DFT results

[DD-PBE0 on HSE06 geometries] wurtzite GaN (#186), defect pair of a Ca substitutional on Ga and a Mn substitutional on Ga (CaGa–MnGa), charge +1, spin 1, about Cs symmetry, nucleus: Ga with 4 N at 1.92 to 2.02 Å, 3.17 Å from the atom with the most spin, mean of 2 alike (remark: the isotropic part lacks core polarization): isotropic ⁶⁹Ga hyperfine coupling a = 25.0 MHz, axial ⁶⁹Ga hyperfine coupling b (A∥ = a + 2b) = 2.05 MHz
[DD-PBE0 on HSE06 geometries] beta-Ga2O3 (#12), defect pair of a Be substitutional on Ga and a Cl substitutional on O (BeGa–ClO), charge +1, spin 1/2, on the Ga site with 4 O at a mean 1.84 Å and the O site with 3 Ga at a mean 1.91 Å, about C1 symmetry, nucleus: Ga with 4 O at 1.82 to 1.88 Å, 3.27 Å from the atom with the most spin (remark: the isotropic part lacks core polarization): isotropic ⁶⁹Ga hyperfine coupling a = -34.6 MHz, axial ⁶⁹Ga hyperfine coupling b (A∥ = a + 2b) = 0.54 MHz
[DD-PBE0 on HSE06 geometries] zinc-blende GaAs, defect pair of a Ga antisite on the As site and a Ga antisite on the As site (GaAs–GaAs), charge 0, spin 1, about Cs symmetry, nucleus: Ga with 4 As at 2.45 to 2.47 Å, 6.13 Å from the atom with the most spin (remark: the ground state is unsure; the isotropic part lacks core polarization): isotropic ⁶⁹Ga hyperfine coupling a = 25.6 MHz, axial ⁶⁹Ga hyperfine coupling b (A∥ = a + 2b) = 6.01 MHz